Simulation summary

According to HSE06, K2S2O5 (P21/m) (-2.25% biaxial strain in the (001) plane, other dimensions held) has an average nearest-neighbor distance of 1.751 Å, a minimum distance from K to its nearest neighbors of 2.653 Å and a first-shell K bond distance (max.) of 2.986 Å.
According to HSE06, chalcopyrite CuInS2 (I-42d) ((001) biaxial strain, ε∥ = +3%, ε⊥ = 0) has an average nearest-neighbor distance of 2.433 Å, a minimum distance from Cu to its nearest neighbors of 2.407 Å and a first-shell Cu bond distance (max.) of 2.407 Å.